Simulation summary

With HSE06 ΔSCF on r2SCAN+rVV10 geometries, we obtain for a C atom (in C4H10AlO; bonded to 3 H and C; one of 2 alike) of the adsorbed product of the step O-H* + AlMe2(OiPr) → O-AlMe(OiPr)* + CH4 on amorphous HfO2 with 6.7 OH per nm² (coverage 0.84 per nm²) (remark: its lab check passed, but had no case like this; one small patch, and a learned potential made the glass; the product may have lower forms) a BE(C 1s) relative to E<sub>vac</sub> of the surface prior to adsorption (single-line experimental calibration) of 289.72 eV.
With HSE06 ΔSCF on r2SCAN+rVV10 geometries, we obtain for a C atom (in a molecule with no bond to the surface; bonded to 3 H and N; one of 8 alike) of intact adsorbed Ti(NMe2)4 on β-Si3N4(0001) with 6.0 NH2 and 6.0 NH per nm² (coverage 0.67 per nm²) (remark: its lab check passed, but had no case like this) a BE(C 1s) relative to E<sub>vac</sub> of the surface prior to adsorption (single-line experimental calibration) of 289.94 eV.
Calculations on a C atom (in a molecule with no bond to the surface; bonded to 2 H, N and C; one of 3 alike) of intact adsorbed NEt3 on uncovered (111) face of copper (surface coverage 1.14 nm⁻²) with PBEsol ΔSCF on r2SCAN+rVV10 geometries (remark: its lab check passed, but had no case like this; a charge-transfer final state, so the main line may lie higher) yield a binding energy of the C 1s photoemission line (zero at the Fermi level, calibrated using one measured line) of 285.30 eV.
With PBEsol ΔSCF on r2SCAN+rVV10 geometries, we obtain for a C atom (in C7H9; bonded to H and 2 C, and to Ru of the surface; one of 4 alike) of the adsorbed product of the step Ru(EtCp)2 → Ru(EtCp)* + EtCp* on uncovered (0001) face of ruthenium (surface coverage 0.99 nm⁻²) (remark: its lab check passed, but had no case like this; the product may have lower forms) a binding energy of the C 1s photoemission line (zero at the Fermi level, calibrated using one measured line) of 284.12 eV.
Calculations on a C atom (in C12H10Co2O6; bonded to 3 C and Co) of reacted dicobalt hexacarbonyl tert-butylacetylene (rearranged) on pristine monoclinic ZrO<sub>2</sub>(-111) (surface coverage 0.75 nm⁻²) with r2SCAN ΔSCF on r2SCAN+rVV10 geometries (remark: its lab check passed, but had no case like this; other products may be lower) yield a BE(C 1s) relative to E<sub>vac</sub> of the surface prior to adsorption (single-line experimental calibration) of 290.23 eV.
With PBEsol ΔSCF on r2SCAN+rVV10 geometries, we obtain for a C atom (bonded to 3 H and N; C-N 1.49 Å) of intact adsorbed Hf(NEtMe)4 on amorphous SiO2 with 4.1 F per nm² (coverage 0.69 per nm²) (remark: its lab check passed, but had no case like this; one small patch, and a learned potential made the glass; the surface is metastable, as it has a lower form) a BE(C 1s) relative to E<sub>vac</sub> of the surface prior to adsorption (single-line experimental calibration) of 291.45 eV.
With r2SCAN ΔSCF on r2SCAN+rVV10 geometries, we obtain for a C atom (bonded to 3 H and Si; one of 3 alike) of intact adsorbed SiMe3(NMe2) on amorphous Ta<sub>2</sub>O<sub>5</sub> surface with OH at an areal density of 4.7 nm⁻² (surface coverage 0.79 nm⁻²) (remark: its lab check passed, but had no case like this; one small patch, and a learned potential made the glass; the surface is metastable, as it has a lower form; at best metastable, as a reacted form is lower) a BE(C 1s) relative to E<sub>vac</sub> of the surface prior to adsorption (single-line experimental calibration) of 288.74 eV.
With RPBE ΔSCF on r2SCAN+rVV10 geometries, we obtain for a C atom (in C8H21N2Si; bonded to 2 H, N and C; one of 4 alike) of reacted SiH2(NEt2)2 (split into C8H21N2Si (on O) and H (on Mo)) on Mo(110)-(2×1)-O (θ = 1/2, 3-fold hollow sites) (surface coverage 0.55 nm⁻²) (remark: its lab check passed, but had no case like this; other products may be lower) a binding energy of the C 1s photoemission line (zero at the Fermi level, calibrated using one measured line) of 285.65 eV.
With r2SCAN ΔSCF on r2SCAN+rVV10 geometries, we obtain for a C atom (in C4H12NSi; bonded to 3 H and Si) of reacted SiMe2(NMe2)2 (split into C4H12NSi (on Ta), C2H5N (on Ta) and H (on Ta)) on uncovered (110) face of tantalum (surface coverage 0.81 nm⁻²) (remark: its lab check passed, but had no case like this; other products may be lower) a binding energy of the C 1s photoemission line (zero at the Fermi level, calibrated using one measured line) of 284.18 eV.
Calculations on a surface C atom (bonded to 3 Si, and to Si of the adsorbate; level with the adsorbate-free surface's top heavy atom) beside reacted SiH4 (split into SiH3 (on C) and H (on Si)) on clean (11-20) surface of the 4H polytype of SiC (surface coverage 0.93 nm⁻²) with HSE06 ΔSCF on r2SCAN+rVV10 geometries (remark: its lab check passed, but had no case like this; other products may be lower) yield a BE(C 1s) relative to E<sub>vac</sub> of the surface prior to adsorption (single-line experimental calibration) of 288.76 eV and a C 1s core-level shift with respect to the substrate line of 0.87 eV.
Calculations on a C atom (bonded to 2 N, and to Ti of the surface) of intact adsorbed 1,3-dimethylimidazol-2-ylidene on hydroxylated anatase TiO<sub>2</sub>(001) surface (4.7 terminal OH/nm²) (surface coverage 0.78 nm⁻²) with PBEsol ΔSCF on r2SCAN+rVV10 geometries (remark: the real surface's full reconstruction is left out; at best metastable, as a reacted form is lower) yield a BE(C 1s) relative to E<sub>vac</sub> of the surface prior to adsorption (single-line experimental calibration) of 291.08 eV.
Calculations on a C atom (in C2H6N; bonded to 3 H and N; one of 2 alike) of the adsorbed product of the step Hf(NMe2)4 → Hf(NMe2)3* + NMe2* on uncovered (111) face of platinum (surface coverage 0.94 nm⁻²) with r2SCAN ΔSCF on r2SCAN+rVV10 geometries (remark: its lab check passed, but had no case like this; the program warned about the relaxation's electronic state; the product may have lower forms) yield a binding energy of the C 1s photoemission line (zero at the Fermi level, calibrated using one measured line) of 284.84 eV.
Calculations on a C atom (in C8H24N4Ta; bonded to 3 H and N; one of 8 alike) of the adsorbed product of the step O-H* + Ta(NMe2)5 → O-Ta(NMe2)4* + HNMe2 on hydroxylated wurtzite ZnO(0001), with 5.6 bridging OH per nm² (coverage 0.92 per nm²) with HSE06 ΔSCF on r2SCAN+rVV10 geometries (remark: its lab check passed, but had no case like this; the slab has an unscreened polarization field; the slab's own field lowers the top's lines by roughly 0.2 eV against the substrate's; the product may have lower forms) yield a BE(C 1s) relative to E<sub>vac</sub> of the surface prior to adsorption (single-line experimental calibration) of 288.27 eV.
With PBEsol ΔSCF on r2SCAN+rVV10 geometries, we obtain for a C atom (bonded to H, N and C; one of 2 alike) of intact adsorbed pyridine on clean (10-10)-oriented GaN surface (surface coverage 1.01 nm⁻²) (remark: its lab check passed, but had no case like this; less sure, as electrons probably drifted into a level that the hole pulls down) a BE(C 1s) relative to E<sub>vac</sub> of the surface prior to adsorption (single-line experimental calibration) of 291.40 eV.
With HSE06 ΔSCF on r2SCAN+rVV10 geometries, we obtain for a C atom (bonded to H, 2 C and Hf; one of 5 alike) of intact adsorbed HfCp(NMe2)3 on F/Si(100)-(2×1) (1 ML, one F per dimer atom) (surface coverage 0.85 nm⁻²) (remark: its lab check passed, but had no case like this; partly dissociated, with a bond stretched by over 18%; at best metastable, as a reacted form is lower) a BE(C 1s) relative to E<sub>vac</sub> of the surface prior to adsorption (single-line experimental calibration) of 290.67 eV.
Calculations on a C atom (bonded to 3 H and Al) of intact adsorbed AlMe2Cl on uncovered (110) face of tungsten (surface coverage 0.88 nm⁻²) with RPBE ΔSCF on r2SCAN+rVV10 geometries (remark: its lab check passed, but had no case like this; at best metastable, as a reacted form is lower) yield a binding energy of the C 1s photoemission line (zero at the Fermi level, calibrated using one measured line) of 283.21 eV.
With RPBE ΔSCF on r2SCAN+rVV10 geometries, we obtain for a C atom (bonded to 3 C) of intact adsorbed Ru(EtCp)2 on clean NiSi(010) (Pnma setting, b the shortest axis) (surface coverage 0.44 nm⁻²) (remark: its lab check passed, but had no case like this; the thin slab distorts; the surface is metastable, as it has a lower form; partly dissociated, with a bond stretched by over 18%) a binding energy of the C 1s photoemission line (zero at the Fermi level, calibrated using one measured line) of 284.02 eV.
With HSE06 ΔSCF on r2SCAN+rVV10 geometries, we obtain for a C atom (in C8H26HfN4; bonded to 3 H and N; one of 8 alike) of reacted Hf(NMe2)4 (turned into C8H26HfN4 (with H2 from the slab, on O)) on AlN(0001), with OH on three in four of the top Al atoms and H2O on the rest (coverage 1.00 per nm²) (remark: its lab check passed, but had no case like this; the slab has an unscreened polarization field; the surface is metastable, as it has a lower form; the slab's own field lowers the top's lines by roughly 0.55 eV against the substrate's; other products may be lower) a BE(C 1s) relative to E<sub>vac</sub> of the surface prior to adsorption (single-line experimental calibration) of 291.64 eV.
With HSE06 ΔSCF on r2SCAN+rVV10 geometries, we obtain for a C atom (bonded to 2 O and C, and to Ge of the surface) of intact adsorbed CF3COOH on bare Ge(100), with buckled dimers (p(2×2)) (coverage 0.78 per nm²) a BE(C 1s) relative to E<sub>vac</sub> of the surface prior to adsorption (single-line experimental calibration) of 291.61 eV.
Calculations on a surface C atom (bonded to 3 C, and to C of the adsorbate; 0.1 Å above the adsorbate-free surface's top heavy atom) beside reacted Hf(NMe2)4 (split into C8H23HfN4 (on C) and H (on C)) on (2×1)-reconstructed bare diamond(100) surface with unbuckled dimers (surface coverage 0.99 nm⁻²) with HSE06 ΔSCF on r2SCAN+rVV10 geometries (remark: its lab check passed, but had no case like this; other products may be lower) yield a BE(C 1s) relative to E<sub>vac</sub> of the surface prior to adsorption (single-line experimental calibration) of 290.83 eV and a C 1s core-level shift with respect to the substrate line of -0.17 eV.
With r2SCAN ΔSCF on r2SCAN+rVV10 geometries, we obtain for a C atom (in C2H6In; bonded to 3 H and In; one of 2 alike) of the adsorbed product of the step InMe3 → InMe2* + Me* on uncovered (0001) face of cobalt (surface coverage 1.19 nm⁻²) (remark: its lab check passed, but had no case like this; the product may have lower forms) a binding energy of the C 1s photoemission line (zero at the Fermi level, calibrated using one measured line) of 282.96 eV.
With r2SCAN ΔSCF on r2SCAN+rVV10 geometries, we obtain for a C atom (bonded to 2 H, C and Ga; one of 2 alike) of intact adsorbed GaEt3 on amorphous Al2O3 with 7.2 F per nm² (coverage 0.90 per nm²) (remark: its lab check passed, but had no case like this; one small patch, and a learned potential made the glass; the surface is metastable, as it has a lower form; a bond of the surface opens) a BE(C 1s) relative to E<sub>vac</sub> of the surface prior to adsorption (single-line experimental calibration) of 289.88 eV.
Calculations on a C atom (bonded to 2 C and O) of intact adsorbed hexafluoroacetylacetone (enol) on TiN(111), with a full layer of NH in the places of the next N (coverage 1.08 per nm²) with r2SCAN ΔSCF on r2SCAN+rVV10 geometries (remark: its lab check passed, but had no case like this; an idealized termination; a bond of the surface opens) yield a binding energy of the C 1s photoemission line (zero at the Fermi level, calibrated using one measured line) of 286.27 eV.
Calculations on a C atom (in C5H13AlO; bonded to H, O and 2 C) of reacted AlMe2(OiPr) (turned into C5H14AlO2 (with OH from the slab, on Si)) on Si<sub>0.5</sub>Ge<sub>0.5</sub>(100) with all dimers as OH–Si–Ge–H, alternating in orientation along the row (surface coverage 0.82 nm⁻²) with HSE06 ΔSCF on r2SCAN+rVV10 geometries (remark: its lab check passed, but had no case like this; one random arrangement of the alloy; other products may be lower; less sure, as electrons probably drifted into a level that the hole pulls down) yield a BE(C 1s) relative to E<sub>vac</sub> of the surface prior to adsorption (single-line experimental calibration) of 291.12 eV.